First-principles data

Task: estimate the r2SCAN+rVV10 result for Rb5I4Br (Immm).
Answer: average atomic basin volume of rubidium from Bader analysis 30.6 Å3, average atomic basin volume of iodine from Bader analysis 63.6 Å3 and average atomic basin volume of bromine from Bader analysis 52.0 Å3

Q: What does r2SCAN+rVV10 give for YbTl3Se3 (No. 11)?
A: The average atomic basin volume of thallium from Bader analysis is 34.7 Å3, the average atomic basin volume of ytterbium from Bader analysis is 15.4 Å3 and the average atomic basin volume of selenium from Bader analysis is 31.7 Å3.

Q: What does DFT (r2SCAN) give for NiGdGe3 (No. 65)?
A: The average atomic basin volume of gadolinium from Bader analysis is 17.5 Å3, the average atomic basin volume of nickel from Bader analysis is 14.1 Å3 and the average atomic basin volume of germanium from Bader analysis is 19.6 Å3.

Task: estimate the DFT (r2SCAN) result for norsethite BaMgC2O6 (No. 166).
Answer: average atomic basin volume of barium from Bader analysis 23.9 Å3, average atomic basin volume of magnesium from Bader analysis 4.6 Å3, average atomic basin volume of carbon from Bader analysis 3.3 Å3 and average atomic basin volume of oxygen from Bader analysis 14.4 Å3

Task: estimate the DFT (r2SCAN) result for NaCaScF6 (P42nm).
Answer: average atomic basin volume of sodium from Bader analysis 8.2 Å3, average atomic basin volume of calcium from Bader analysis 11.9 Å3, average atomic basin volume of scandium from Bader analysis 8.2 Å3 and average atomic basin volume of fluorine from Bader analysis 16.9 Å3

Task: estimate the DFT (r2SCAN) result for EuSn (Cmcm).
Answer: average atomic basin volume of europium from Bader analysis 24.1 Å3 and average atomic basin volume of tin from Bader analysis 40.4 Å3

Task: estimate the DFT (r2SCAN) result for Zn4Pt5W (No. 123).
Answer: average atomic basin volume of tungsten from Bader analysis 13.3 Å3, average atomic basin volume of platinum from Bader analysis 17.9 Å3 and average atomic basin volume of zinc from Bader analysis 10.3 Å3

Task: estimate the DFT (r2SCAN) result for GaCr4C2As (No. 187).
Answer: average atomic basin volume of chromium from Bader analysis 9.4 Å3, average atomic basin volume of gallium from Bader analysis 18.6 Å3, average atomic basin volume of carbon from Bader analysis 10.6 Å3 and average atomic basin volume of arsenic from Bader analysis 18.2 Å3

Q: What does DFT (r2SCAN) give for Ga2ZnAg3 (No. 59)?
A: The average atomic basin volume of silver from Bader analysis is 17.7 Å3, the average atomic basin volume of zinc from Bader analysis is 14.1 Å3 and the average atomic basin volume of gallium from Bader analysis is 16.0 Å3.

Task: estimate the DFT (r2SCAN) result for In2Ag9Ba (No. 166).
Answer: average atomic basin volume of barium from Bader analysis 25.3 Å3, average atomic basin volume of silver from Bader analysis 19.9 Å3 and average atomic basin volume of indium from Bader analysis 24.4 Å3

Task: estimate the r2SCAN+rVV10 result for HfS2 (No. 194).
Answer: average atomic basin volume of hafnium from Bader analysis 12.0 Å3 and average atomic basin volume of sulfur from Bader analysis 30.3 Å3

Q: What does DFT (r2SCAN) give for TiGe2 (Cmcm)?
A: The average atomic basin volume of titanium from Bader analysis is 10.7 Å3 and the average atomic basin volume of germanium from Bader analysis is 18.8 Å3.

Task: estimate the r2SCAN+rVV10 result for LaGeBi (No. 63).
Answer: average atomic basin volume of lanthanum from Bader analysis 23.9 Å3, average atomic basin volume of germanium from Bader analysis 28.2 Å3 and average atomic basin volume of bismuth from Bader analysis 32.8 Å3

Q: What does DFT (r2SCAN) give for CuNa2KF8 (No. 2)?
A: The average atomic basin volume of potassium from Bader analysis is 19.2 Å3, the average atomic basin volume of sodium from Bader analysis is 8.0 Å3, the average atomic basin volume of copper from Bader analysis is 6.3 Å3 and the average atomic basin volume of fluorine from Bader analysis is 14.4 Å3.

Q: What does DFT (r2SCAN) give for SnPdMgSc (No. 216)?
A: The average atomic basin volume of scandium from Bader analysis is 11.7 Å3, the average atomic basin volume of magnesium from Bader analysis is 6.1 Å3, the average atomic basin volume of palladium from Bader analysis is 27.5 Å3 and the average atomic basin volume of tin from Bader analysis is 32.1 Å3.

Task: estimate the r2SCAN+U result for CrLi2O2F (No. 164).
Answer: average atomic basin volume of lithium from Bader analysis 2.9 Å3, average atomic basin volume of chromium from Bader analysis 7.4 Å3, average atomic basin volume of oxygen from Bader analysis 12.1 Å3 and average atomic basin volume of fluorine from Bader analysis 13.8 Å3